{"formula": "niobium nickel phosphide Nb2Ni3P4", "sg": "P-3m1, No. 164", "xc": "r2SCAN+rVV10", "density [g/cm3]": 6.53, "E_compound − E_competing phases [meV atom⁻¹]": 73, "E_coh per atom [eV atom⁻¹]": 5.45, "density of states at the Fermi level [per eV per atom]": 0.55}
{"formula": "lanthanum molybdenum oxide La3MoO6", "sg": "P-1, No. 2", "xc": "DFT-r2SCAN", "density [g/cm3]": 6.02, "E_compound − E_competing phases [meV atom⁻¹]": 65, "E_coh per atom [eV atom⁻¹]": 6.68}
{"formula": "SnCN2", "sg": "Pnma", "case": "no spin", "xc": "DFT-r2SCAN", "density [g/cm3]": 4.18, "E_coh per atom [eV atom⁻¹]": 4.97}
{"formula": "scandium bismuth telluride Sc2BiTe", "sg": "P6_3/mmc, No. 194", "xc": "DFT-r2SCAN", "density [g/cm3]": 6.70, "E_compound − E_competing phases [meV atom⁻¹]": 15, "E_coh per atom [eV atom⁻¹]": 4.25, "density of states at the Fermi level [per eV per atom]": 0.62}
{"formula": "LaSbTe3", "sg": "Pnma, No. 62", "xc": "r2SCAN+rVV10", "density [g/cm3]": 6.69, "E_compound − E_competing phases [meV atom⁻¹]": 73, "E_coh per atom [eV atom⁻¹]": 3.86}
{"formula": "magnesium platinum telluride Mg2PtTe", "sg": "R-3m, No. 166", "xc": "DFT-r2SCAN", "density [g/cm3]": 6.92, "E_compound − E_competing phases [meV atom⁻¹]": 451, "E_coh per atom [eV atom⁻¹]": 3.38, "density of states at the Fermi level [per eV per atom]": 0.24}
{"formula": "Mn-Co-Ir compound Mn2Co3Ir", "sg": "P3m1, No. 156", "xc": "DFT-r2SCAN", "density [g/cm3]": 10.64, "E_compound − E_competing phases [meV atom⁻¹]": 149, "E_coh per atom [eV atom⁻¹]": 4.71, "density of states at the Fermi level [per eV per atom]": 0.62}
{"formula": "barium molybdenum silver phosphide BaMoAgP3", "sg": "P2_1/m, No. 11", "xc": "DFT-r2SCAN", "density [g/cm3]": 4.85, "E_compound − E_competing phases [meV atom⁻¹]": 336, "E_coh per atom [eV atom⁻¹]": 3.85}
{"formula": "AlSnAsO4", "sg": "P-1, No. 2", "xc": "r2SCAN+rVV10", "density [g/cm3]": 4.83, "E_compound − E_competing phases [meV atom⁻¹]": 176, "E_coh per atom [eV atom⁻¹]": 5.12, "density of states at the Fermi level [per eV per atom]": 0.05}
{"formula": "rhodium vanadium oxide Rh3V2O10", "sg": "P2_1/c, No. 14", "xc": "DFT-r2SCAN", "density [g/cm3]": 6.14, "E_coh per atom [eV atom⁻¹]": 5.26}
{"formula": "Rh2GeS5", "sg": "P-1", "xc": "r2SCAN+rVV10", "density [g/cm3]": 5.07, "E_compound − E_competing phases [meV atom⁻¹]": 80, "E_coh per atom [eV atom⁻¹]": 4.36}
{"formula": "orthorhombic CuNb2O6", "xc": "r2SCAN+U", "density [g/cm3]": 5.63, "E_compound − E_competing phases [meV atom⁻¹]": -3, "measured": "CuNb2O6 (phase not stated): density = 5.6 g/cm³"}
{"formula": "Sr2YIn3Ge2O12", "sg": "I4_1/acd, No. 142", "case": "no spin", "xc": "DFT-r2SCAN", "density [g/cm3]": 5.78, "E_coh per atom [eV atom⁻¹]": 5.28}
{"formula": "strontium aluminum boride SrAl3B", "sg": "P4/mmm, No. 123", "xc": "DFT-r2SCAN", "density [g/cm3]": 3.30, "E_compound − E_competing phases [meV atom⁻¹]": 251, "E_coh per atom [eV atom⁻¹]": 3.83, "density of states at the Fermi level [per eV per atom]": 0.18}
{"formula": "Hf-In-Ga compound Hf3In2Ga", "sg": "P6_3/mmc, No. 194", "xc": "DFT-r2SCAN", "density [g/cm3]": 10.86, "E_compound − E_competing phases [meV atom⁻¹]": 190, "E_coh per atom [eV atom⁻¹]": 4.64, "density of states at the Fermi level [per eV per atom]": 0.61}
{"formula": "Sn2NbSiS6", "sg": "C2, No. 5", "xc": "r2SCAN+rVV10", "density [g/cm3]": 4.00, "E_compound − E_competing phases [meV atom⁻¹]": 36, "E_coh per atom [eV atom⁻¹]": 4.48, "density of states at the Fermi level [per eV per atom]": 0.34}
{"formula": "strontium gallium bismuth arsenide SrGa2BiAs", "sg": "P2_1/m, No. 11", "xc": "r2SCAN+rVV10", "density [g/cm3]": 6.19, "E_compound − E_competing phases [meV atom⁻¹]": 50, "E_coh per atom [eV atom⁻¹]": 3.30, "density of states at the Fermi level [per eV per atom]": 0.01}
{"formula": "Dy-Pt-Au compound DyPtAu", "sg": "Pnma, No. 62", "xc": "DFT-r2SCAN", "density [g/cm3]": 15.12, "E_compound − E_competing phases [meV atom⁻¹]": 27, "density of states at the Fermi level [per eV per atom]": 0.36}
{"formula": "Ag2BeSiO4", "sg": "I-4, No. 82", "xc": "DFT-r2SCAN", "density [g/cm3]": 5.92, "E_compound − E_competing phases [meV atom⁻¹]": 9, "E_coh per atom [eV atom⁻¹]": 5.13}
{"formula": "AuInMoS4", "sg": "P21/c", "xc": "r2SCAN+rVV10", "density [g/cm3]": 5.70, "E_compound − E_competing phases [meV atom⁻¹]": 55, "E_coh per atom [eV atom⁻¹]": 4.20}
{"formula": "zirconium titanium manganese germanide ZrTiMn2Ge2", "sg": "Pmc2_1, No. 26", "xc": "DFT-r2SCAN", "density [g/cm3]": 6.76, "E_compound − E_competing phases [meV atom⁻¹]": 34, "E_coh per atom [eV atom⁻¹]": 4.71, "density of states at the Fermi level [per eV per atom]": 0.27}
{"formula": "tin tungsten oxide SnWO5", "sg": "P-1, No. 2", "xc": "r2SCAN+rVV10", "density [g/cm3]": 7.50, "E_compound − E_competing phases [meV atom⁻¹]": 24, "E_coh per atom [eV atom⁻¹]": 5.88}
{"formula": "VPt2Al3", "sg": "R-3m", "xc": "DFT-r2SCAN", "density [g/cm3]": 9.43, "E_compound − E_competing phases [meV atom⁻¹]": 17, "E_coh per atom [eV atom⁻¹]": 5.38, "density of states at the Fermi level [per eV per atom]": 0.31}
{"formula": "nickel hafnium oxide Ni3HfO5", "sg": "Cmcm, No. 63", "xc": "r2SCAN+U", "density [g/cm3]": 8.19}
{"formula": "calcium gold oxide Ca2Au2O3", "sg": "Ibam, No. 72", "xc": "DFT-r2SCAN", "density [g/cm3]": 7.56, "E_compound − E_competing phases [meV atom⁻¹]": 96, "E_coh per atom [eV atom⁻¹]": 4.64}
{"formula": "ZrNO4", "sg": "P21/m", "xc": "r2SCAN+rVV10", "density [g/cm3]": 3.87, "E_compound − E_competing phases [meV atom⁻¹]": 127, "E_coh per atom [eV atom⁻¹]": 5.59}
{"formula": "potassium cobalt oxide KCoO2", "sg": "I-42d, No. 122", "xc": "DFT-r2SCAN", "density [g/cm3]": 3.70, "E_compound − E_competing phases [meV atom⁻¹]": 22, "E_coh per atom [eV atom⁻¹]": 4.27, "measured": "KCoO2 (tetragonal, P4/nmm): density = 3.65 g/cm³ (powder, directly measured, not X-ray density)"}
{"formula": "Cu2HgRuSe4", "sg": "P21", "xc": "r2SCAN+rVV10", "density [g/cm3]": 7.90, "E_compound − E_competing phases [meV atom⁻¹]": 51, "E_coh per atom [eV atom⁻¹]": 3.59, "density of states at the Fermi level [per eV per atom]": 0.03}
{"formula": "barium lanthanum niobium arsenide Ba2La2NbAs5", "sg": "P-1, No. 2", "xc": "DFT-r2SCAN", "density [g/cm3]": 5.24, "E_compound − E_competing phases [meV atom⁻¹]": 239, "E_coh per atom [eV atom⁻¹]": 4.45}
{"formula": "Sr4Co3RuO12", "sg": "P2/m", "xc": "r2SCAN+U", "density [g/cm3]": 5.78, "E_compound − E_competing phases [meV atom⁻¹]": 24, "density of states at the Fermi level [per eV per atom]": 0.24}
{"formula": "strontium bismuth oxide Sr3BiO5", "sg": "Cc, No. 9", "xc": "DFT-r2SCAN", "density [g/cm3]": 5.95, "E_compound − E_competing phases [meV atom⁻¹]": 28, "E_coh per atom [eV atom⁻¹]": 4.85}
{"formula": "Co-Al compound Co3Al2", "sg": "I4/mmm, No. 139", "xc": "r2SCAN+rVV10", "density [g/cm3]": 6.73, "E_compound − E_competing phases [meV atom⁻¹]": 59, "E_coh per atom [eV atom⁻¹]": 4.86, "density of states at the Fermi level [per eV per atom]": 0.48}